First-principles data

| formula | symmetry | system | method | remark | electron effective mass m* [m_e] |
|---|---|---|---|---|---|
| BaO₂Sr | R3̄m | -4.5% (0001) biaxial strain | WC | - | 0.51 |
| AlGaIn₂S₆ | P6̄m2 | under 1 GPa pressure | GLLB-SC | - | 0.19 |
| Mo₂S₃Se₅W₂ | P3m1 | -0.75% (0001) biaxial strain | PBE+D3(BJ) | - | 0.52 |
| Na₂O₃Pt | Fddd | -3% (001) biaxial strain | DFT (PBE) | doubtful | 1.75 |
| cubic Cl₆K₂Te | Fm3̄m | under 4 GPa pressure | DFT (r2SCAN) | - | 0.44 |
| Al₈As₅P₃ | Pm | uniaxial strain ∥ [001]: -2.4% | DFT (PBEsol) | - | 0.31 |
| AlGa₂LaO₆ | R3 | - | DFT (PBEsol) | - | 0.32 |
| Zn2GaAl3O8 | Cm | -3% uniaxial strain along [001], other dimensions held | DFT (PBE) | - | 0.31 |
| CdO₄SnZn | Pmma | uniaxial strain ∥ [001]: +1.5% | DFT (PBEsol) | - | 0.15 |
| Na₂H₃CO₄F | P2₁/m | +2% equibiaxial strain in (010), other strain components zero | vdW-DF-cx | - | 0.60 |
| Li₂NbO₆Ta | R3̄ | +4.5% equibiaxial strain in (0001), other strain components zero | DFT (PBEsol) | doubtful | 0.55 |
| S₄TiTl₂Zn | C2/m | +4.5% shear, axes [100] and [010] | GLLB-SC | doubtful | 0.71 |
| 2H-S₂W | - | - | vdW-DF-C09 | - | 0.51 |
| BaHf₂O₆Pb | P4/mmm | under 2.5 GPa pressure | DFT (PBEsol) | doubtful | 0.82 |
| GaSc2BN4 | Pm | - | DFT (PBE) | - | 0.82 |
| ClLaTe | P4/nmm | uniaxial strain ∥ [110]: -3.6% | DFT (PBEsol) | - | 0.39 |
| h-BN | P63/mmc | +2.25% shear strain between [11-20] and [1-100] | DFT (LDA) | - | 0.51 |
| fluorite-type F₂Mg | - | - | DFT (PBE) | - | 0.49 |
| Ge₅N₈Si | Pm | +1.5% (001) biaxial strain | vdW-DF2 | - | 0.29 |
| cubic perovskite F₃RbZn | Pm3̄m | - | DFT (PBE) | - | 0.42 |
| SSe₃SnZr | P3m1 | -1.2% (0001) biaxial strain | r²SCAN+D3(BJ) | - | 0.43 |
| ScGaTa2O8 | Imm2 | - | DFT (PBE) | - | 0.64 |
| GeS₆SiSn | Cc | -3% equibiaxial strain in (001), other strain components zero | DFT (r2SCAN) | - | 0.58 |
| Br₂ClLiNa₂ | P3m1 | - | DFT (PBE) | - | 0.36 |